DFT results

Compound	System	Theory	Result
gaseous MoO2F2	name: difluorodioxomolybdenum	ωB97M-V without VV10//ωB97X-D3(BJ)	permanent dipole moment (PDM) 0.82 D
an isolated pair of neutral Mo and Hg atoms	lowest electronic state found, positive if the Hg end is positive	scalar-relativistic r2SCAN	dipole moment at R = 1.5 Å -0.85 D; dipole moment at R = 1.6 Å -1.97 D; dipole moment at R = 1.8 Å -0.01 D; dipole moment at R = 2 Å -0.08 D; dipole moment at R = 2.2 Å -0.14 D; dipole moment at R = 2.4 Å -0.17 D
gaseous ZrCl4(AsH3)	-	PBE0-D3(BJ)	dipole moment of the molecule, μ 3.85 D; HOMO level -8.48 eV; theoretical HOMO–LUMO gap 5.95 eV; E$_{ZPVE}$ 76.3 kJ mol⁻¹; S° at T = 298 K 454 J/(mol K); harmonic wavenumber of the strongest infrared band 406 cm⁻¹
gaseous SiH3(iPr-amd)	name: (N,N'-diisopropylacetamidinato)silane	ωB97M-V without VV10//ωB97X-D3(BJ)	permanent dipole moment (PDM) 3.14 D